Simulation summary

Q: What does r2SCAN give for In3Ga3Sn [P63/m]?
A: The unscreened plasma energy of free electrons is 8.17 eV, the least unscreened plasma energy over polarisations is 7.65 eV, the lowest plasmon is 12.22 eV, the plasmonic quality −ε1/ε2 at 633 nm is 2.9, the sunlight absorbed by an opaque piece is 9 % and the daylight through a 10 nm film is 12 %.

Q: What does r2SCAN give for Al₁₂Ga₂Zn₅ [Immm]?
A: The unscreened plasma energy of free electrons is 8.89 eV, the least unscreened plasma energy over polarisations is 8.59 eV, the lowest plasmon is 14.94 eV, the plasmonic quality −ε1/ε2 at 633 nm is 0.71, the sunlight absorbed by an opaque piece is 13 % and the daylight through a 10 nm film is 7 %.

Task: estimate the r2SCAN result for Ga₃Cu₂Y [P6/mmm].
Answer: unscreened plasma energy of free electrons 5.12 eV, least unscreened plasma energy over polarisations 4.97 eV, lowest plasmon 14.60 eV, plasmonic quality −ε1/ε2 at 633 nm 0.18, sunlight absorbed by an opaque piece 39 % and daylight through a 10 nm film 16 %

Task: estimate the r2SCAN result for NbCuGa2 [P4/mmm].
Answer: unscreened plasma energy of free electrons 5.04 eV, least unscreened plasma energy over polarisations 4.95 eV, lowest plasmon 16.31 eV, sunlight absorbed by an opaque piece 50 %, daylight through a 10 nm film 27 % and width of hyperbolic range 0.00 eV

Q: What does r2SCAN give for GaPd₆Te [P4/mmm]?
A: The unscreened plasma energy of free electrons is 3.03 eV, the least unscreened plasma energy over polarisations is 2.38 eV, the plasmonic quality −ε1/ε2 at 633 nm is 0.21, the sunlight absorbed by an opaque piece is 38 %, the daylight through a 10 nm film is 16 % and the width of hyperbolic range is 0.00 eV.

Task: estimate the r2SCAN result for ZnMn₃ [P4/mmm].
Answer: unscreened plasma energy of free electrons 4.81 eV, least unscreened plasma energy over polarisations 4.11 eV, lowest plasmon 13.96 eV, sunlight absorbed by an opaque piece 45 %, daylight through a 10 nm film 35 % and width of hyperbolic range 0.00 eV

Q: What does r2SCAN give for Ag4Au5Sn [P4/mmm]?
A: The unscreened plasma energy of free electrons is 6.84 eV, the least unscreened plasma energy over polarisations is 6.65 eV, the plasmonic quality −ε1/ε2 at 633 nm is 1.6, the sunlight absorbed by an opaque piece is 22 %, the daylight through a 10 nm film is 33 % and the width of hyperbolic range is 0.00 eV.

Q: What does r2SCAN give for AlGaZnSc [Pmmm]?
A: The unscreened plasma energy of free electrons is 5.73 eV, the least unscreened plasma energy over polarisations is 5.60 eV, the lowest plasmon is 14.69 eV, the sunlight absorbed by an opaque piece is 39 %, the daylight through a 10 nm film is 13 % and the width of hyperbolic range is 0.00 eV.

Task: estimate the r2SCAN result for Ru₄TiSc₃ [P4/mmm].
Answer: unscreened plasma energy of free electrons 6.35 eV, least unscreened plasma energy over polarisations 5.89 eV, lowest plasmon 11.16 eV, sunlight absorbed by an opaque piece 42 %, daylight through a 10 nm film 24 % and width of hyperbolic range 0.00 eV

Task: estimate the r2SCAN result for Ga₄AuCu [P4/mmm].
Answer: unscreened plasma energy of free electrons 7.43 eV, least unscreened plasma energy over polarisations 6.90 eV, lowest plasmon 14.47 eV, plasmonic quality −ε1/ε2 at 633 nm 0.33, sunlight absorbed by an opaque piece 25 % and daylight through a 10 nm film 14 %

Task: estimate the r2SCAN result for Al₂Ga₂AgCa [P-3m1].
Answer: unscreened plasma energy of free electrons 5.31 eV, least unscreened plasma energy over polarisations 4.85 eV, lowest plasmon 13.10 eV, sunlight absorbed by an opaque piece 38 %, daylight through a 10 nm film 14 % and width of hyperbolic range 0.00 eV

Task: estimate the r2SCAN result for InAg₅La₆ [Cmmm].
Answer: unscreened plasma energy of free electrons 3.23 eV, lowest plasmon 10.94 eV, plasmonic quality −ε1/ε2 at 633 nm 0.32, sunlight absorbed by an opaque piece 41 %, daylight through a 10 nm film 33 % and width of hyperbolic range 0.00 eV

Task: estimate the r2SCAN result for V6Mo5Ni [Immm].
Answer: unscreened plasma energy of free electrons 4.31 eV, least unscreened plasma energy over polarisations 4.07 eV, lowest plasmon 11.20 eV, plasmonic quality −ε1/ε2 at 633 nm 0.26, sunlight absorbed by an opaque piece 32 % and daylight through a 10 nm film 15 %

Q: What does r2SCAN give for Au8Zn2Sn [C2/m]?
A: The unscreened plasma energy of free electrons is 6.31 eV, the least unscreened plasma energy over polarisations is 6.03 eV, the plasmonic quality −ε1/ε2 at 633 nm is 1.1, the sunlight absorbed by an opaque piece is 26 %, the daylight through a 10 nm film is 30 % and the width of hyperbolic range is 0.00 eV.

Q: What does r2SCAN give for InRh₅Sc₂Ge₂ [P4/mbm]?
A: The unscreened plasma energy of free electrons is 3.12 eV, the least unscreened plasma energy over polarisations is 1.48 eV, the lowest plasmon is 12.82 eV, the sunlight absorbed by an opaque piece is 44 %, the daylight through a 10 nm film is 25 % and the width of hyperbolic range is 0.00 eV.

Q: What does r2SCAN give for sillenite GaBi₁₂O₂₀?
A: The unscreened plasma energy of free electrons is 1.07 eV, the lowest plasmon is 0.56 eV, the width of clear window above plasmon is 0.82 eV, the sunlight absorbed by an opaque piece is 83 %, the daylight through a 10 nm film is 90 % and the mean interband ε2 from 800 to 2500 nm is 0.67.